Calculated properties

Formula	Case	Method	Remark	Total arsenic spin population [electrons]	Total gallium spin population [electrons]	Total silicon spin population [electrons]
ZB AsGa	defect pair of a Ga-on-As antisite and Si incorporated on the As sublattice, charge state +1, S = 1, approximately Cs symmetry	HSE	the ground state is unsure	0.72	1.28	0.00